Simulation summary

optB88-vdW predicts that ZrGeO4 (I41/amd) (-0.5% biaxial strain in the (001) plane) has a calculated band gap of 3.79 eV.
PBEsol+DMFT predicts that Mn₂SnTe₄ (Cmmm) (remark: not the ground state) has a calculated band gap of 0.00 eV.
N12 predicts that LaAlSe₂ (P2₁/m) has a calculated band gap of 0.70 eV.
r2SCAN gives ordered K₀.₅Na₀.₅BaBr₃ (R3) a calculated band gap of 5.17 eV.
SOGGA gives dititanium nitride (Ti₂N) (R3̄m) (keeping the Mo₂N lattice) a calculated band gap of 0.00 eV.
HSE06 gives Sc₂TeSeH₂ (P6̄m2) a calculated band gap of 1.36 eV.
SG4 predicts that SrCuIn (C2/m) has a calculated band gap of 0.00 eV.
AM05 gives ordered HgSe₀.₇₅S₀.₂₅ (Amm2) (-4.5% strain along [010], no Poisson relaxation) a calculated band gap of 0.00 eV.
HSE06 gives ordered RbMg₀.₅Cd₀.₅F₃ (Fm3̄m) a calculated band gap of 7.38 eV.
HSE06 gives LuTaN₂O (Ima2) (keeping the LaTaN₂O lattice) a calculated band gap of 2.44 eV.
r²SCAN+rVV10 gives NiPt₂Se₆ (R3̄) a calculated band gap of 0.00 eV.
DSH predicts that Cs₂ThSnS₄ (P2/m) has a calculated band gap of 2.28 eV.
HSE06 predicts that Ag₂CuSiTe₄ (I4̄2m) (+3% strain along [001], no Poisson relaxation) has a calculated band gap of 0.00 eV.
HSE06 predicts that ordered In₀.₅Al₀.₅Sb (P4̄m2) ((001)-plane biaxial strain: +1%) has a calculated band gap of 1.11 eV.
evGW0@PBEsol predicts that orthorhombic calcium metagermanate perovskite ((100)-plane biaxial strain: -0.75%) has a calculated band gap of 4.52 eV.
DD-r²SCANH predicts that Ba₂InPO₆ (Fm3̄m) has a calculated band gap of 3.26 eV.
MS-PBEl predicts that TaRhFe (P6₃/mmc) has a calculated band gap of 0.00 eV.
HSE12s gives Cs₂AgAuTe₂ (Amm2) a calculated band gap of 0.27 eV.
HSE06 gives NaK2Cl3 (I4/mmm) a calculated band gap of 6.21 eV.
PBEsol+DMFT predicts that Sc₂FeCuCo₄C₂ (I4/mmm) (at 8 GPa) has a calculated band gap of 0.00 eV.
r2SCAN predicts that tolovkite (IrSbS) (P213) has a calculated band gap of 1.70 eV.
r2SCAN gives Y₄Ga₂Al (R3̄m) a calculated band gap of 0.00 eV.
HSE12 predicts that Ac₂SeSBr₂ (P4̄m2) has a calculated band gap of 4.11 eV.
r2SCAN gives ZrPdGe₂ (P4/nmm) (keeping the ZrAuGe₂ lattice) a calculated band gap of 0.00 eV.
HSE06 predicts that ordered Zr₃Ga₀.₅Al₀.₅ (P6̄m2) has a calculated band gap of 0.00 eV.
r²SCAN+D3(BJ) predicts that carbon dioxide phase I has a calculated band gap of 7.57 eV.
optB88-vdW gives Mo3SnS7Te (P3m1) (+1% uniaxial strain along [1-100]) a calculated band gap of 0.00 eV.
WC predicts that ordered Rb₀.₅K₀.₅LiS (P4mm) has a calculated band gap of 2.93 eV.
r²SCAN+SOC predicts that ordered Cd₀.₂Hg₀.₆Zn₀.₂Se (Imm2) (at 8 GPa) has a calculated band gap of 0.16 eV.
HSE06+D3(BJ) predicts that TiMo3S6Te2 (P3m1) (+3% biaxial strain in the (0001) plane) has a calculated band gap of 0.00 eV.
DD-RSH-CAM predicts that BaC2N2Se2 (C2/c) has a calculated band gap of 5.94 eV.
r2SCAN predicts that α-zinc pyrovanadate has a calculated band gap of 2.80 eV.